Simulation summary

| Compound | Space group | Functional | Mean Ca Bader volume [Å3] | Mean Cu Bader volume [Å3] | Mean Ag Bader volume [Å3] |
|---|---|---|---|---|---|
| Ca3Cu8Ag | R3m | r2SCAN | 13.0 | 16.5 | 20.7 |